Simulation summary

compound	system	functional	remark	core-level Ga 2p binding-energy shift (relative to its element's mean in the defect-free film) [eV]
amorphous Ga-Zn oxide (Ga:Zn = 1:2)	Ga atom (neighbours O at 1.85, 1.86, 1.86 and 1.90 Å; nearest metal Ga at 2.93 Å; 2.84 Å from the defect) at interstitial H (charge +1; as a hydroxyl; nearest metals Zn at 2.5 Å, Zn at 2.7 Å, Zn at 2.8 Å, Ga at 2.8 Å and Ga at 3.1 Å)	HSE06 ΔSCF on r²SCAN geometries	not checked against measurements; a learned potential made the glass; includes a lasting rearrangement of the glass; without the cell's charged background, about 0.2 eV higher per unit of positive charge	-0.05